Q: What does r2SCAN meta-GGA give for TlAl3(BO3)4 in R32?
A: The ⟨V_Bader⟩(Tl) is 15.0 Å3, the ⟨V_Bader⟩(Al) is 3.2 Å3, the ⟨V_Bader⟩(B) is 1.4 Å3 and the ⟨V_Bader⟩(O) is 12.4 Å3.

Q: What does r2SCAN+rVV10 give for W2MoTe2S4 in P3m1?
A: The DOS at E_F with SOC is 0.04 per eV per atom.

Q: What does r2SCAN shifted to the HSE06 gap give for Mg3AsN in P4/mbm?
A: The zero-frequency electronic refractive index is 2.88, the high-frequency dielectric constant is 8.31, the 589 nm refractive index is 3.25, the birefringence in the long-wavelength limit is 0.008, the Δn(589 nm) is 0.008 and the optical absorption edge at 1 μm⁻¹ (direct transitions only) is 2.30 eV.

Task: estimate the r2SCAN meta-GGA result for Fe4CoSi in P4/mmm.
Answer: formation energy -0.16 eV atom⁻¹

Task: estimate the r2SCAN meta-GGA result for MnRh3In2 in Cmmm.
Answer: N_3d(E_F) of Mn in states/(eV·Mn atom) 0.14, N_4d(E_F) of Rh in states/(eV·Rh atom) 0.24, N_5s(E_F) of In in states/(eV·In atom) 0.012 and N_5p(E_F) of In in states/(eV·In atom) 0.11

Task: estimate the r2SCAN+rVV10 result for CoRh2Te6 in C2/m.
Answer: L* value 79, a* coordinate in CIELAB color space -2, CIE b* 1 and chroma C* 3

Q: What does r2SCAN+U+rVV10 give for Ca2NiO3Br in P4/nmm?
A: The mean Bader effective charge Q_B of Ca is 1.57 e, the mean Bader effective charge Q_B of Ni is 1.38 e, the mean Bader effective charge Q_B of O is -1.26 e and the mean Bader effective charge Q_B of Br is -0.76 e.

Task: estimate the r2SCAN+rVV10 result for C20H16Cu2N4O21V8 in P-1.
Answer: in-plane electron effective mass 44 mₑ, m*_DOS (electrons) 10 mₑ, effective density of states in the conduction band at room temperature 7.9e+20 per cm³, energy distance to the next-lowest conduction band with the same spin orientation 0.00 eV, separation between the spin-up and spin-down conduction band minima 0.34 eV and hole effective mass 3.2 mₑ

Q: What does r2SCAN meta-GGA give for SrY4Rh5 in P4/mmm?
A: The DOS at E_F is 0.43 per eV per atom.

Task: estimate the r2SCAN meta-GGA result for Rb3KRu2O8 in P-3m1.
Answer: electric field gradient (EFG) V_zz at potassium nuclei -1.91 ×10²¹ V/m², η of the EFG at K 0.00, K quadrupolar coupling constant C_Q (absolute value) 2.79 MHz, highest zero-field quadrupole resonance frequency of the K nuclei 1.39 MHz, electric field gradient (EFG) V_zz at ruthenium nuclei 0.80 ×10²¹ V/m² and η of the EFG at Ru 0.01

Q: What does r2SCAN+U give for Ba4Cu3SnO9 in Pm-3n?
A: The mean Bader effective charge Q_B of Ba is 1.54 e, the mean Bader effective charge Q_B of Cu is 1.02 e, the mean Bader effective charge Q_B of Sn is 2.53 e and the mean Bader effective charge Q_B of O is -1.31 e.

Q: What does r2SCAN meta-GGA give for beta-copper gallium oxide?
A: The elastic tensor component C44 is 0.4 GPa, the elastic tensor component C55 is 12.1 GPa and the elastic tensor component C66 is 7.2 GPa.

Q: What does r2SCAN meta-GGA give for NaAg3F6 in Amm2?
A: The effective hole mass parallel to b is 3.4 mₑ and the hole effective mass along the a axis is 7.8 mₑ.

Q: What does r2SCAN+U give for Yb2NpO6 in P4_2/mnm?
A: The atomic volume is 14.2 Å3/atom.

Q: What does r2SCAN+rVV10 give for Y4Se2S in R-3m?
A: The elastic tensor component C11 is 133 GPa, the elastic tensor component C12 is 34.1 GPa, the elastic tensor component C13 is 54.7 GPa, the elastic tensor component C33 is 127 GPa, the elastic tensor component C44 is 51.9 GPa and the elastic tensor component C14 is 23.2 GPa.

Task: estimate the r2SCAN meta-GGA result for skutterudite CeOs4P12.
Answer: Ce 5d PDOS per atom integrated over occupied states 2.2, mean energy of the filled cerium 5d states measured from the valence band edge -4.33 eV, Ce 4f PDOS per atom integrated over occupied states 1.2, mean energy of the filled cerium 4f states measured from the valence band edge -0.95 eV, Os 5d PDOS per atom integrated over occupied states 7.1 and mean energy of the filled osmium 5d states measured from the valence band edge -2.75 eV

Q: What does r2SCAN meta-GGA give for Y3Au4Ga7 in C2/m?
A: The bandgap calculated with spin–orbit coupling (SOC) is 0.00 eV.

Task: estimate the r2SCAN+rVV10 result for Fr2MgSe2 in Ibam.
Answer: Se 4p PDOS per atom integrated over occupied states 5.4 and mean energy of the filled selenium 4p states measured from the valence band edge -1.04 eV

Q: What does r2SCAN meta-GGA give for Ba5SiO4Cl6 in C2/c?
A: The bulk modulus B_0 is 37 GPa.

Q: What does r2SCAN meta-GGA give for Sr2Ca in I4/mmm?
A: The bare Drude plasma energy is 3.37 eV, the lowest plasmon energy is 4.36 eV, the width of the transparency window above the plasmon is 0.09 eV, the Q_LSP (−ε′/ε″) at 633 nm is 1.8, the α_s (opaque sample) is 29 % and the visible light transmittance of a 10 nm film is 64 %.

Q: What does r2SCAN meta-GGA give for MnCo5 in Cmmm?
A: The imaginary part of the dielectric constant due to interband transitions at 3 eV is 17 and the imaginary part of the dielectric constant due to interband transitions at 5 eV is 5.4.

Task: estimate the r2SCAN meta-GGA result for ordered CaGa2.5Al1.5 in P-4m2.
Answer: DOS at E_F 0.18 per eV per atom

Q: What does r2SCAN shifted to the HSE06 gap give for calcium thioaluminate in Cccm?
A: The RI at 589 nm (along a) is 2.24, the refractive index along the b axis at 589 nm is 2.17 and the refractive index along the c axis at 589 nm is 2.17.

Q: What does r2SCAN meta-GGA give for Ti3S4 in P6_3/m?
A: The N_3d(E_F) of Ti in states/(eV·Ti atom) is 0.55 and the N_3p(E_F) of S in states/(eV·S atom) is 0.037.

Task: estimate the r2SCAN shifted to the HSE06 gap result for TlYV2O8 in I-4m2.
Answer: zero-frequency electronic refractive index 2.16, high-frequency dielectric constant 4.66, 589 nm refractive index 2.24, birefringence in the long-wavelength limit 0.143, Δn(589 nm) 0.155 and Abbe value 19

Task: estimate the r2SCAN+rVV10 result for BaAg2GeTe4 in I222.
Answer: imaginary part of the dielectric constant due to interband transitions at 0.5 eV 1.4, imaginary part of the dielectric constant due to interband transitions at 0.75 eV 0.74, imaginary part of the dielectric constant due to interband transitions at 1 eV 0.73, imaginary part of the dielectric constant due to interband transitions at 1.25 eV 1.1, imaginary part of the dielectric constant due to interband transitions at 1.5 eV 1.6 and imaginary part of the dielectric constant due to interband transitions at 2 eV 3.8

Task: estimate the r2SCAN + spin-orbit coupling result for NaPbLaBr6 in P-31c.
Answer: r2SCAN band gap with spin-orbit coupling 3.05 eV

Q: What does r2SCAN meta-GGA give for TiNb2S4 in C2/m?
A: The Nb quadrupolar coupling constant C_Q (absolute value) is 26.9 MHz and the highest zero-field quadrupole resonance frequency of the Nb nuclei is 4.46 MHz.

Task: estimate the r2SCAN+rVV10 result for C12H13NO5 in P-1.
Answer: VB1–VB2 splitting 0.16 eV

Q: What does r2SCAN meta-GGA give for MnNi15Zn4 in P4/mmm?
A: The ρλ product along the least favorable axis is 17.0 ×10⁻¹⁶ Ω m² and the current spin polarisation P is 31 %.

Task: estimate the r2SCAN+U+rVV10 shifted to the HSE06 gap result for CrIrI6 in C2.
Answer: theoretical optical absorption onset relative to E_g 0.14 eV, optical absorption edge at 10 μm⁻¹ (direct transitions only) 2.23 eV, optical absorption coefficient for vertical transitions at a wavelength of 589 nm 7.7 per μm and photovoltaic efficiency limit of a 0.5 μm film from direct optical transitions 23.0 %

Task: estimate the r2SCAN meta-GGA result for ZnMn5S8 in F-43m.
Answer: formation energy -0.92 eV atom⁻¹